Calculated properties

According to PBEsol, neutral Ti on the Al site (TiAl) (5-fold site) in Ti$_2$CoCu$_3$Al$_2$ in Pm, #6 (relative to the pure elements, supercell of 32 atoms) has a formation enthalpy of 0.22 eV. At the r²SCAN level, a neutral C interstitial in Rh2PdSi2 in P4/mbm (30-atom cell, from the pure elements) (remark: doubtful: it includes the strain energy of another functional's geometry) shows a formation enthalpy of 3.53 eV. According to r²SCAN, neutral Pt on the Mg site (PtMg) in Mg$_2$Pt$_4$AlSi$_3$ in P-4m2, #115 (relative to the pure elements, supercell of 40 atoms) has a formation enthalpy of 0.70 eV. At the vdW-DF3-opt2 level, a neutral Sr vacancy (VSr) (site 3 of 3) in Sr$_4$Bi$_2$O in P2$_1$/m, #11 (relative to the pure elements, supercell of 28 atoms) (remark: doubtful: it includes the strain energy of another functional's geometry) shows a formation enthalpy of 3.18 eV. At the PET-OMat-S (machine-learned potential) level, a neutral Hf vacancy (VHf) in YHfGe in P4/nmm, #129 (relative to the pure elements, supercell of 24 atoms) shows a formation enthalpy of 1.40 eV. At the HSE06 level, neutral Al on the Ga site (AlGa) (site 2 of 3) in InGa$_3$Al$_3$Sb$_7$ in Imm2, #44 (relative to the pure elements, supercell of 28 atoms) (remark: doubtful: it includes the strain energy of another functional's geometry) shows a formation enthalpy of -0.07 eV. According to PBEsol, a neutral Rb vacancy (VRb) in FrRb$_2$Ag$_3$As$_2$ in R-3m, #166 (relative to the pure elements, supercell of 32 atoms) has a formation enthalpy of 1.91 eV. According to PET-OMat-S (machine-learned potential), a neutral Nb vacancy (VNb) (next to 4 C and 2 N) in ZrNbCN in Pmm2, #25 (relative to the pure elements, supercell of 32 atoms) has a formation enthalpy of 3.73 eV. According to MACE-MPA-0 (machine-learned potential), a neutral O vacancy (VO) in RbLuO$_2$ in P6$_3$/mmc, #194 (relative to the pure elements, supercell of 32 atoms) has a formation enthalpy of 6.51 eV. At the r²SCAN level, a neutral H vacancy (VH) in Y$_2$SSeH$_2$ in P-3m1, #164 (relative to the pure elements, supercell of 54 atoms) shows a formation enthalpy of 1.05 eV. At the HSE06+D3(BJ) level, a neutral Sb-on-Bi antisite (site 3 of 3) in Sc2Bi3SbTe9 in P1 (30-atom cell, from the pure elements) (remark: doubtful: it includes the strain energy of another functional's geometry) shows a formation enthalpy of 0.36 eV. At the r²SCAN-L level, neutral vanadium on the Ti site (site 3 of 3) in HfTi$_3$VN$_5$ in Cm, #8 (relative to the pure elements, supercell of 30 atoms) (remark: doubtful: it includes the strain energy of another functional's geometry) shows a formation enthalpy of 1.43 eV.